First-principles data

Calculations on grain boundary diffusion of Zn in bcc Mo along the Σ3(112)[1-10] symmetric tilt boundary with DFT-PBEsol (remark: the same calculation in r2SCAN missed its lab check) yield an energy of the substitutional Zn above the most stable state of Zn there of 0.00 eV and an energy of the pair of substitutional Zn and a vacancy on Mo sites above the most stable state of Zn there of 2.55 eV.